## C4Cl3CoO4Ge [R3, rhombohedral]
PET-OMAD-S+D3(BJ) (machine-learned potential) results
bulk modulus K: 8 GPa

## MgMn2B2 [I4/mmm, tetragonal]
TM results
D(E) averaged from about 0.2 eV below to about 0.2 eV above EF: 0.657 states/eV per atom
spin polarization P close to the Fermi level: 43.03 %
maximum local spin moment: 0.572 Bohr magnetons

## Fe5Ni6Al [Immm]
GGA-PBEsol results
longitudinal sound velocity vl (polycrystalline): 6.355 km/s
speed of sound (shear waves, polycrystal): 3.443 km/s
elastic Debye temperature θD: 515.9 K

## SrTaO2 [C2/m]
OFR2 results
D(E) averaged from about 0.2 eV below to about 0.2 eV above EF: 0.496 states/eV per atom
average vF: 4.291 10⁵ m/s

## Sc2Al [P63/mmc, hexagonal], (10-10) in-plane biaxial strain of +1%
rSCAN results
D(E) averaged from about 0.2 eV below to about 0.2 eV above EF: 1.227 states/eV per atom

## MgCd2ZnTe4 [Pmm2, orthorhombic]
vdW-DF3-opt2 results
calculated lowest direct band-gap energy E_dir: 1.016 eV

## MnCu4Al5 [P4/mmm, tetragonal]
GGA-PBEsol results
mean atomic volume: 12.7 A^3/atom

## LaPtGeN [P4/nmm, tetragonal]
r²SCAN results
D(E) averaged from about 0.2 eV below to about 0.2 eV above EF: 0.377 states/eV per atom

## C6Al2Cl10N2S4 [P-1, triclinic]
DFT-LDA results
hole effective mass (harmonic mean over directions): 2.332 m₀

## thallium hexachlorostannate (Tl2SnCl6) [Fm-3m, cubic]
GGA-PBEsol results
ΔHf: -1.05 eV per atom

## Ti6In2O [P-3m1, trigonal], relaxed from P-3m1
r²SCAN results
calculated band gap: 0.00 eV

## CsGaSe2 [Immm, orthorhombic], under 8 GPa pressure
HSE06+BSE results
reflectance (589 nm): 18.96 %
refractive index n (λ = 589 nm): 2.543

## ScZr4TiGe4 [P4/m, tetragonal], in the ScZr4TiSi4 lattice
PET-OMat-S (machine-learned potential) results
isotropic shear modulus μ (Hill approximation): 74.99 GPa
VRH-averaged elastic modulus E: 190.3 GPa
elastic stiffness coefficient c11: 233.7 GPa
elastic stiffness coefficient c12: 75.00 GPa
elastic stiffness coefficient c13: 107.3 GPa
elastic stiffness coefficient c33: 188.2 GPa

## cadmium selenate (CdSeO4) [Pmn21, orthorhombic], in the CdSO4 lattice
PBE0@PBE results
calculated lowest direct band-gap energy E_dir: 5.113 eV

## α-CF4 [C2/c], at 2 GPa
r2SCAN+D4 results
electron effective mass: 0.65 m₀

## Co4Pd3Ni3 [P3m1, trigonal], uniaxial [11-20] strain of +1%
BEEF-vdW results
magnetic moment per atom: 0.98 μ_B/atom

## CV2 [P-3m1, trigonal]
HISS results
calculated band gap: 0.00 eV
expt.: VC0.5 (alloy, orthorhombic, Pbcn): band gap 0 eV (a metal, no gap)

## γ-TiAl [P4/mmm]
rev-vdW-DF2 results
elastic Debye temperature θD: 549.4 K

## TiRh [P4/mmm], +3% uniaxial strain along [001]
r²SCAN results
a-axis lattice constant: 2.919 Å
c: 3.495 Å
calculated density: 8.405 g/cm^3
mean nearest-neighbor separation: 2.705 Å
distance from rhodium to the closest atom in its first coordination shell: 2.705 Å
largest Rh–ligand distance in the first coordination shell: 2.919 Å
expt.: unstrained TiRh (phase not stated): density 8.31 g/cm³; unstrained TiRh (tetragonally distorted CsCl type, P4/mmm): a = 2.95, c = 3.36 Å

## Fe2InTaO6 [R3, rhombohedral]
r²SCAN results
calculated density: 7.321 g/cm^3
mean nearest-neighbor separation: 2.007 Å
a-axis lattice constant: 5.274 Å
c: 14.22 Å
avg. 1NN shell distance (Fe site): 2.104 Å

## Mn2InAl [P4/mmm]
r²SCAN results
remark: doubtful: the cells may differ in a second way, such as a distortion that only some of them made, so their differences needn't come from the stated change
maximum local spin moment: 3.525 Bohr magnetons

## Ga2Al4P3As3 [Pm, monoclinic]
GGA-PBEsol results
mean atomic volume: 21.6 A^3/atom

## Ag2Au6GeSb [C2]
HSE results
D(E) averaged from about 0.2 eV below to about 0.2 eV above EF: 0.216 states/eV per atom

## MnFeCo4Ga2 [R3m]
r²SCAN results
magnetic moment per atom: 1.24 μ_B/atom

## Mo2IrCo5 [Amm2, orthorhombic]
SCAN results
D(E) averaged from about 0.2 eV below to about 0.2 eV above EF: 0.545 states/eV per atom
spin polarization P close to the Fermi level: 18.69 %
maximum local spin moment: 1.168 Bohr magnetons

## VMnIrCo [Pmmm, orthorhombic]
DFT-LDA results
ΔHf: -0.30 eV per atom

## BaTiRuO6 [P-31m, trigonal], under 4.5 GPa pressure
DFT-LDA results
calculated band gap: 0.00 eV

## Ba3FeSn2O9 [P-3m1, trigonal], under 2.5 GPa pressure
PBEsol+DMFT results
maximum long-time d-shell magnetic moment in the paramagnetic phase: 3.904 Bohr magnetons
largest instantaneous d-shell magnetic moment: 4.046 Bohr magnetons

## GeAs4STe6 [P-3m1, trigonal], biaxially strained by +1.5% in the (0001) plane, cell otherwise fixed
r2SCAN0 results
calculated lowest direct band-gap energy E_dir: 1.097 eV

## Cd5Cu [P4/mmm, tetragonal]
r²SCAN results
ΔHf: 0.06 eV per atom

## CrB3 [R-3m]
GGA-PBEsol results
D(E) averaged from about 0.2 eV below to about 0.2 eV above EF: 0.189 states/eV per atom

## Sr5Se4Te [I4/m, tetragonal]
SOGGA results
remark: doubtful
electron effective mass: 0.36 m₀